formula  system  method  remark  result
CuAu-I ordered In$_{0.5}$Ga$_{0.5}$As  gallium vacancy neighboring a silicon-for-indium substitution, alternating In and Ga (001) planes (real alloy largely random), charge state -2  r2SCAN  such values missed their lab check, which had only other elements; one k-point can split like atoms by about 0.3 eV  ΔE$_{B}$(Ga 2p) relative to the perfect crystal (initial state, mean of 2 atoms 5.4 Å from the defect centre) -0.66 eV; initial-state In 3d core-level shift ΔE$_{B}$ with respect to the perfect crystal for the atom at 6.1 Å from the defect centre -0.54 eV
wurtzite gallium nitride  beryllium at an interstitial site neighboring a zinc-for-gallium substitution, q = +1  r2SCAN  such values missed their lab check, which had only other elements  ΔE$_{B}$(Ga 2p) relative to the perfect crystal (initial state, mean of 2 atoms 2.8 Å from the defect centre) 0.86 eV; ΔE$_{B}$(Ga 2p) relative to the perfect crystal (initial state, mean of 2 atoms 2.9 Å from the defect centre) 0.56 eV; initial-state Ga 2p core-level shift ΔE$_{B}$ with respect to the perfect crystal for the atom at 3.2 Å from the defect centre 0.61 eV; initial-state Ga 2p core-level shift ΔE$_{B}$ with respect to the perfect crystal for the atom at 3.8 Å from the defect centre 0.61 eV; ΔE$_{B}$(Ga 2p) relative to the perfect crystal (initial state, mean of 3 atoms 3.9 Å from the defect centre) 0.14 eV; initial-state Ga 2p core-level shift ΔE$_{B}$ with respect to the perfect crystal for the atom at 4.8 Å from the defect centre 0.75 eV